Simulation summary

Q: What does PBEsol give for tetragonal In₂GaAl₂P₅ in I4̄m2?
A: The hole mass (harmonic mean over directions) is 0.243 m_e, the shear modulus (Hill average) is 40.31 GPa, the Young's modulus (Hill average) is 103.1 GPa, the elastic constant C11 is 140.1 GPa and the elastic constant C12 is 34.17 GPa.

Task: estimate the MS-B86bl result for LiTiPtTl in F-43m.
Answer: hole mass (harmonic mean over directions) 0.859 m_e

Q: What does WC give for trigonal KNaZn₂As₂ in P3̄m1?
A: The hole mass (harmonic mean over directions) is 0.080 m_e.

Task: estimate the PBEsol result for tetragonal GeSi₆C₇ in I4̄m2.
Answer: hole mass (harmonic mean over directions) 0.493 m_e, shear modulus (Hill average) 180.7 GPa, Young's modulus (Hill average) 424.1 GPa, elastic constant C11 493.1 GPa and elastic constant C12 23.26 GPa

Task: estimate the PBEsol result for cubic IrPTe in P2₁3.
Answer: hole mass (harmonic mean over directions) 0.343 m_e, shear modulus (Hill average) 107.2 GPa, Young's modulus (Hill average) 267.0 GPa, elastic constant C11 363.1 GPa and elastic constant C12 80.31 GPa

Task: estimate the EV93 result for monoclinic H₂HgF₄ in C2/m (remark: doubtful).
Answer: hole mass (harmonic mean over directions) 3.808 m_e

Q: What does WC give for rhombohedral SrCaO₂ in R3̄m?
A: The hole mass (harmonic mean over directions) is 0.831 m_e.

Task: estimate the AM05 result for Cs2TlCl3 in Immm (remark: doubtful).
Answer: hole mass (harmonic mean over directions) 1.503 m_e

Task: estimate the r2SCAN+D3(BJ) result for rhombohedral Mg₂TiSnO₆ in R3.
Answer: hole mass (harmonic mean over directions) 1.687 m_e and highest zone-centre vibration of the computed cell 692.2 cm⁻¹

Q: What does PBEsol give for monoclinic SrCa₅P₃At₃ in Cm?
A: The hole mass (harmonic mean over directions) is 0.514 m_e, the shear modulus (Hill average) is 21.45 GPa, the Young's modulus (Hill average) is 53.41 GPa, the highest zone-centre vibration of the computed cell is 265.2 cm⁻¹, the energy of mixing from Sr2PAt and Ca2PAt in the R-3m structure is 3.776 meV/atom and the Poisson's ratio (Hill average) is 0.245.

Task: estimate the rev-vdW-DF2 result for orthorhombic BaMg₃O₄ in Cmmm (remark: doubtful).
Answer: hole mass (harmonic mean over directions) 1.075 m_e

Q: What does r²SCAN give for trigonal RbKAg₂Se₂ in P3̄m1?
A: The hole mass (harmonic mean over directions) is 0.165 m_e.

Task: estimate the r²SCAN result for trigonal Cd₅HgTe₆ in P31m.
Answer: hole mass (harmonic mean over directions) 0.203 m_e, highest zone-centre vibration of the computed cell 149.7 cm⁻¹ and energy of mixing from CdTe and HgTe in the P63mc structure 2.223 meV/atom

Q: What does PBEsol give for MgIn2Se2S2 in P1?
A: The hole mass (harmonic mean over directions) is 0.393 m_e, the shear modulus (Hill average) is 15.20 GPa, the Young's modulus (Hill average) is 38.84 GPa, the highest zone-centre vibration of the computed cell is 337.1 cm⁻¹, the energy of mixing from MgIn2Se4 and MgIn2S4 in the I-4 structure is 1.822 meV/atom and the Poisson's ratio (Hill average) is 0.278.

Q: What does mBEEF give for tetragonal Li₅BrI₄ in I4/mmm (remark: doubtful)?
A: The hole mass (harmonic mean over directions) is 1.082 m_e.

Task: estimate the vdW-DF result for orthorhombic CdMg₂SeTe₂ in C222.
Answer: hole mass (harmonic mean over directions) 0.669 m_e